First-principles data

compound, space group, system, functional, remark, result
(010)-oriented MgCd3O4 surface, "Cm, no. 8", slab thickness = 7.1 Å, DFT (PBE), -, EA 4.71 eV
HfSn2GeO8, "Imm2, no. 44", -, SevenNet-l3i5 (machine-learned potential), -, enthalpy of formation -2.06 eV per atom
(100)-oriented Pt2Mo-type VNi2 surface, "Immm, no. 71", slab thickness = 3.7 Å, DFT (PBE), -, D(E) averaged from about 0.2 eV below to about 0.2 eV above E_F 1.523 states/eV per atom
MoW3S8, -, sheet, DFT (PBEsol), -, avg. NN distance r_NN 2.397 Å; out-of-plane distance between the outermost atoms 3.130 Å; cell parameter a 6.291 Å; mean bond length at the Mo site for 6-fold coordination 2.397 Å; mean bond length at the W site for 6-fold coordination 2.397 Å
CSi7, P-4m2, -, DFT (PBEsol), -, D(E) averaged from about 0.4 eV below to about 0.4 eV above E_F 0.089 states/eV per atom
(11-20)-oriented CoNi surface, "P-6m2, no. 187", slab thickness = 4.9 Å, DFT (r2SCAN), -, workfunction 4.43 eV
C, "R-3m, no. 166", "ultrathin sheet, 4 monolayers", vdW-DF-C09, -, cleavage energy 0.59 J/m^2
TaMn2, P63/mmc, "(10-10) surface, 12.3 Å film", DFT (PBEsol), doubtful, specific surface energy 3.51 J/m^2
CuPt-ordered AlGaAs2, -, -, DFT (PBE), -, cell parameter a 4.068 Å; c-axis length 19.92 Å; ρ 4.303 g cm⁻³; avg. NN distance r_NN 2.487 Å; separation of the closest pair of atoms 2.484 Å
YSc2InGa2N6, Cm, -, DFT (PBEsol), doubtful, directional harmonic mean hole mass ⟨1/m_h*⟩⁻¹ 0.636 mₑ
BaCl2, Pnma, "neutral Cl vacancy (3-fold site), 24-atom cell", HSE06@PBE, -, computed max. energy gap near E_F 4.861 eV; computed energy separation between the highest filled and lowest empty states 0.907 eV; cell spin magnetic moment 1 μ_B; highest spin moment of any atom 0.019 μ_B
KRb3Se2Br6Cl6, R3m, -, r2SCAN+rVV10, doubtful: it includes the strain energy of another functional's geometry, enthalpy of formation -1.31 eV per atom